First-principles data

α-Al$_{2}$O$_{3}$, hydrogen–carbon defect pair (H$_\text{i}$–C$_\text{O}$), lowest-energy configuration for each charge state by DFT (r2SCAN) (remark: the supercell may bias an open shell's anisotropy; not checked against measurements) -> lowest principal value of the force dipole tensor at defect charge q = 0 (positive when it dilates the crystal) 5.3 eV, intermediate principal elastic dipole component, charge 0 (sign convention: positive = expansive) 6.4 eV, maximum eigenvalue of the elastic dipole tensor P$_{ij}$ for q = 0 (positive = expansive) 19.0 eV
HfO2 (Pca21), interstitial S, in the lowest form on its migration path by DFT (r2SCAN) (remark: a rival form or path lies close; not checked against measurements) -> lowest principal value of the force dipole tensor at defect charge q = -2, Fermi level at the top of the valence band (positive when it dilates the crystal) 15.0 eV, middle of the three eigenvalues of the elastic dipole P, charge state q = -2, Fermi level pinned at the VBM, P > 0 for expansion 29.6 eV, maximum principal elastic dipole, charge -2, E$_{F}$ − E$_{VBM}$ = 0 (positive for expansion) 35.3 eV
diamond cubic Si (Fd-3m, cubic), oxygen–oxygen defect pair (O$_\text{i}$–O$_\text{i}$), lowest-energy configuration for each charge state by DFT (r2SCAN) -> lowest principal value of the force dipole tensor at defect charge q = 0 (positive when it dilates the crystal) 4.4 eV, intermediate principal elastic dipole component, charge 0 (sign convention: positive = expansive) 11.9 eV, maximum eigenvalue of the elastic dipole tensor P$_{ij}$ for q = 0 (positive = expansive) 19.5 eV
2H-AlN, sodium atom occupying an aluminum lattice site (NaAl), lowest-energy configuration for each charge state by DFT (r2SCAN) (remark: not checked against measurements) -> lowest principal value of the force dipole tensor at defect charge q = -2, Fermi level at the top of the valence band (positive when it dilates the crystal) -1.5 eV, middle of the three eigenvalues of the elastic dipole P, charge state q = -2, Fermi level pinned at the VBM, P > 0 for expansion 21.9 eV, maximum principal elastic dipole, charge -2, E$_{F}$ − E$_{VBM}$ = 0 (positive for expansion) 21.9 eV
monoclinic Ga$_{2}$O$_{3}$, tin atom occupying a gallium lattice site (SnGa), lowest-energy configuration for each charge state by DD-r2SCAN (remark: not checked against measurements) -> lowest principal value of the force dipole tensor at defect charge q = +1, Fermi level at the top of the valence band (positive when it dilates the crystal) 6.5 eV, middle of the three eigenvalues of the elastic dipole P, charge state q = +1, Fermi level pinned at the VBM, P > 0 for expansion 8.4 eV, maximum principal elastic dipole, charge +1, E$_{F}$ − E$_{VBM}$ = 0 (positive for expansion) 8.4 eV
4H-CSi, rhodium interstitial (Rh$_\text{i}$), lowest-energy configuration for each charge state by DD-r2SCAN (remark: not checked against measurements) -> lowest principal value of the force dipole tensor at defect charge q = -1, Fermi level at the top of the valence band (positive when it dilates the crystal) 23.4 eV, middle of the three eigenvalues of the elastic dipole P, charge state q = -1, Fermi level pinned at the VBM, P > 0 for expansion 23.4 eV, maximum principal elastic dipole, charge -1, E$_{F}$ − E$_{VBM}$ = 0 (positive for expansion) 28.0 eV
beta-N$_{4}$Si$_{3}$, antimony atom occupying a silicon lattice site (SbSi), lowest-energy configuration for each charge state by DFT (r2SCAN) (remark: not checked against measurements) -> lowest principal value of the force dipole tensor at defect charge q = -1, Fermi level at the top of the valence band (positive when it dilates the crystal) 6.1 eV, middle of the three eigenvalues of the elastic dipole P, charge state q = -1, Fermi level pinned at the VBM, P > 0 for expansion 7.3 eV, maximum principal elastic dipole, charge -1, E$_{F}$ − E$_{VBM}$ = 0 (positive for expansion) 29.1 eV